Computed values

We ran DFT (PBE) on Bi4P4Te3S3 in P2/m (remark: doubtful: it includes the strain energy of another functional's geometry) and found that its heat of formation is 0.14 eV per atom.